formula	symmetry	case	method	D(E) averaged from about 0.4 eV below to about 0.4 eV above E_F [states/eV per atom]
Al5Cu2Ag	Cm	Ge-for-Al substitution (next to 3 Ag, 5 Al and 5 Cu), site fraction 1/15	GGA-PBEsol	0.292